Calculated properties

otherwise H-covered 4H-SiC(000-1) with bilayer steps, band of the Si-H stretch of SiH3 bonded to Si (the higher in wavenumber of 2 such; one mode per cell) at the reacting site after the step SiH4(g) → SiH3* + H* (at an atom of a step's edge and the lower terrace's nearest (bare Si and bare C); with very narrow terraces), 2.6 nm² per periodic cell | GGA-PBEsol (remark: not checked against measurements; the product may have lower forms) | I<sub>IR</sub> per cell (E ⊥ surface): 0.4 km/mol
interstitial atom of Ga sitting inside the free-standing GaTe monolayer | HSE06 (remark: the same atoms are lower as another defect; such sites, shapes and spins missed their lab check) | total magnetic moment (spin only) in charge state +1: 0.0 Bohr magnetons | total magnetic moment (spin only) in charge state 0: 1 Bohr magnetons | total magnetic moment (spin only) in charge state -1: 0.0 Bohr magnetons